Yb3SiO [Pnma], (010) face | r²SCAN+rVV10 (remark: perhaps lowered by a distortion) | specific surface energy: 1.3 J/m²